Calculated properties

When the gas-phase dissociative electron attachment e⁻ + AlMe2(dmae) → AlMe2⁻ + dmae (dmae: 2-dimethylaminoethoxo) is calculated with PBE0-D3(BJ)//ωB97X-D3(BJ) (remark: not checked against measurements), the 0 K thermochemical threshold energy is 4.75 eV. When the gas-phase dissociative electron attachment e⁻ + IrMeCl2 → IrMeCl + Cl⁻ is calculated with PBE0-D3(BJ)//ωB97X-D3(BJ) (remark: not checked against measurements; a ground state's spin is unsure), the 0 K thermochemical threshold energy is 0.19 eV. We ran ωB97M-V//ωB97X-D3(BJ) on SO<sub>2</sub>⁺ formation from gas-phase SO<sub>2</sub>F (e⁻ + SO<sub>2</sub>F → SO<sub>2</sub>⁺ + F + 2e⁻) (remark: not checked against measurements) and found that its 0 K thermochemical threshold energy is 14.15 eV. When the gas-phase ion-pair formation e⁻ + Sn(SH)2 → Sn(SH)⁺ + SH⁻ + e⁻ is calculated with PBE0-D3(BJ)//ωB97X-D3(BJ) (remark: not checked against measurements), the 0 K thermochemical threshold energy is 7.96 eV. When the polar dissociation of an isolated H<sub>2</sub>NCH<sub>2</sub>CH<sub>2</sub>NH<sub>2</sub> molecule to NH<sub>2</sub>CHCH<sub>2</sub>NH<sub>2</sub>⁺ and H⁻ by electron impact (parent molecule: ethylenediamine) is calculated with ωB97M-V//ωB97X-D3(BJ) (remark: not checked against measurements), the 0 K thermochemical threshold energy is 8.42 eV. When Si(CF<sub>3</sub>)(g) + e⁻ → Si(g) + CF<sub>3</sub>⁻(g) is calculated with r2SCAN-D4//ωB97X-D3(BJ) (remark: not checked against measurements), the 0 K thermochemical threshold energy is 1.15 eV. We ran ωB97M-V//ωB97X-D3(BJ) on the gas-phase dissociative electron attachment e⁻ + Me2S2 → CH3SS + CH3⁻ (parent molecule: dimethyl disulfide) (remark: not checked against measurements) and found that its 0 K thermochemical threshold energy is 2.45 eV. When the formation of the RhCl₂⁺/O⁻ ion pair in electron collisions with free RhOCl₂ molecules is calculated with B2GP-PLYP-D3(BJ)//ωB97X-D3(BJ) (remark: not checked against measurements; a ground state's spin is unsure), the 0 K thermochemical threshold energy is 12.57 eV. We ran r2SCAN-D4//ωB97X-D3(BJ) on dissociative electron ionisation of an isolated PbF<sub>3</sub> molecule giving neutral PbF<sub>2</sub>, F⁺ and 2 outgoing electrons (remark: not checked against measurements) and found that its 0 K thermochemical threshold energy is 19.24 eV. When the ionizing electron–molecule collision e + B(OH<sub>2</sub>) → H<sub>2</sub>O + B⁺ + 2e in the gas phase is calculated with CCSD(T)//ωB97X-D3(BJ) (remark: not checked against measurements; the neutral has a lower form), the 0 K thermochemical threshold energy is 8.36 eV. When the polar dissociation of an isolated GeCl<sub>2</sub>(CO) molecule to GeCl(CO)⁺ and Cl⁻ by electron impact is calculated with B2GP-PLYP-D3(BJ)//ωB97X-D3(BJ) (remark: not checked against measurements), the 0 K thermochemical threshold energy is 7.47 eV. When the gas-phase dissociative electron attachment e⁻ + InH3(NMe3) → InH2(NMe3) + H⁻ is calculated with ωB97M-V//ωB97X-D3(BJ) (remark: not checked against measurements), the 0 K thermochemical threshold energy is 2.45 eV. When the gas-phase ion-pair formation e⁻ + AlHMe → AlH⁺ + CH3⁻ + e⁻ is calculated with B2GP-PLYP-D3(BJ)//ωB97X-D3(BJ) (remark: not checked against measurements), the 0 K thermochemical threshold energy is 10.10 eV. When the gas-phase dissociative electron attachment e⁻ + SiMe3(NMe2) → SiMe2(NMe2) + CH3⁻ is calculated with B2GP-PLYP-D3(BJ)//ωB97X-D3(BJ) (remark: not checked against measurements), the 0 K thermochemical threshold energy is 3.82 eV. When the polar dissociation of an isolated ReOF<sub>2</sub> molecule to ReOF⁺ and F⁻ by electron impact is calculated with PBE0-D3(BJ)//ωB97X-D3(BJ) (remark: not checked against measurements), the 0 K thermochemical threshold energy is 11.24 eV. When dissociative electron ionisation of an isolated AsH<sub>3</sub> molecule giving neutral AsH<sub>2</sub>, H⁺ and 2 outgoing electrons is calculated with B2GP-PLYP-D3(BJ)//ωB97X-D3(BJ) (remark: this method's mean absolute error is over its lab check's limit), the 0 K thermochemical threshold energy is 16.61 eV.